First-principles data

[DFT-LDA] Ag3V (111) [Pm-3m], 4.8-Å-thick slab: near-Fermi-level density of states (DOS, window half-width ≈ 0.2 eV) = 1.207 states/eV per atom, spin polarization near the Fermi level = 72.79 %, largest on-site spin moment = 2.959 Bohr magnetons
[DFT (r2SCAN)] Ta6Mo [C2/m], (001) surface, 7.2 Å film: near-Fermi-level density of states (DOS, window half-width ≈ 0.2 eV) = 0.980 states/eV per atom
[DFT (r2SCAN)] Nb2SC MAX phase (11-20), 8.2-Å-thick slab: near-Fermi-level density of states (DOS, window half-width ≈ 0.2 eV) = 0.479 states/eV per atom
[DFT-LDA] Pd, film, in (111) orientation,, thickness ≈ 11 Å: near-Fermi-level density of states (DOS, window half-width ≈ 0.2 eV) = 2.209 states/eV per atom